Calculated properties

rhombohedral barium titanium oxide (R3m, rhombohedral), vanadium on the Ti site; r2SCAN meta-GGA; minimum V–O interatomic distance in charge state +1 1.75 Å; V off-site displacement, q = +1 0.05 Å; minimum V–O interatomic distance in charge state 0 1.77 Å; V off-site displacement, q = 0 0.02 Å; minimum V–O interatomic distance in charge state -1 1.98 Å; V off-site displacement, q = -1 0.09 Å